Computed values

Task: estimate the PBEsol+D3 result for AsBi₂Ga₂In₂Sb in C2 (remark: doubtful: it includes the strain energy of another functional's geometry).
Answer: formation energy -0.04 eV/atom

Q: What does r2SCAN-L give for LaNbP₂ in R3̄m?
A: The formation energy is -1.21 eV/atom.

Q: What does BLYP give for NaRbS₄Sc₂ in P6̄m2 (remark: doubtful: it includes the strain energy of another functional's geometry)?
A: The formation energy is -1.91 eV/atom.

Task: estimate the GGA-PBEsol result for O₃SiSn in P2/c.
Answer: formation energy -2.22 eV/atom

Task: estimate the r²SCAN result for NiO₄Sb in I4₁md.
Answer: formation energy -1.39 eV/atom

Task: estimate the DFT-LDA result for As₂Bi₄S₃ in P3̄m1.
Answer: formation energy -0.30 eV/atom

Q: What does r2SCAN+rVV10 give for ClI₅Mn₂ in Amm2?
A: The formation energy is -0.91 eV/atom.

Task: estimate the GGA-PBEsol result for Al₂Fe₉Pt in P3̄m1.
Answer: formation energy -0.12 eV/atom

Q: What does DFT-LDA give for Fe₂NbV₃ in P4/mmm?
A: The formation energy is -0.08 eV/atom.

Task: estimate the rev-vdW-DF2 result for S₂Ti in Pa3̄.
Answer: formation energy -1.18 eV/atom
Experiment gives S2Ti (hexagonal, P-3m1) a formation enthalpy of -407.1 kJ/mol (298 K).

Q: What does r²SCAN give for Cu₃Nb₂Ti₂ in P3m1?
A: The formation energy is -0.04 eV/atom.

Q: What does r²SCAN give for Al₅Pt₃Ti in Imm2?
A: The formation energy is -0.93 eV/atom.

Q: What does r²SCAN give for Br₆Cs₂Ta in Fm3̄m?
A: The formation energy is -1.66 eV/atom.

Task: estimate the GGA-PBEsol result for GaGdSc in I4/mmm.
Answer: formation energy -0.47 eV/atom

Task: estimate the MACE-MPA-0 (machine-learned potential) result for BiPt₃Sb₂ in Cmcm.
Answer: formation energy -0.40 eV/atom

Q: What does HSE give for HfPt₄Sb₄Ti₂ in Aem2?
A: The formation energy is -1.00 eV/atom.

Q: What does GGA-PBEsol give for Ag2ZnSiSTe3 in Cm?
A: The formation energy is -0.18 eV/atom.

Q: What does SOGGA give for AgIr₄Ta₃ in P4/mmm?
A: The formation energy is -0.34 eV/atom.

Task: estimate the MACE-MPA-0 (machine-learned potential) result for Co₂FeMnPt₈ in P3̄1m.
Answer: formation energy -0.14 eV/atom

Task: estimate the HSE result for Co₄Fe₃Ni in P4̄m2.
Answer: formation energy -0.14 eV/atom

Q: What does PET-OMat-S (machine-learned potential) give for Co₂Si₂Ta in I4/mmm?
A: The formation energy is -0.49 eV/atom.

Task: estimate the MACE-MPA-0 (machine-learned potential) result for Cu3VSe4 in Imm2.
Answer: formation energy -0.35 eV/atom

Q: What does HSE give for CdHgZn3O5 in R3m (remark: doubtful: it includes the strain energy of another functional's geometry)?
A: The formation energy is -1.10 eV/atom.

Q: What does MACE-MPA-0 (machine-learned potential) give for PbSn5Se6 in C2/m?
A: The formation energy is -0.46 eV/atom.